Calculated properties

According to rev-vdW-DF2, a sheet of Ge2SeTe (remark: doubtful) has a CBM effective mass of 0.35 mₑ. At the PBEsol level, Mn2AlGa2 (space group Cmmm) shows a magnetic moment of 0.99 μB per atom.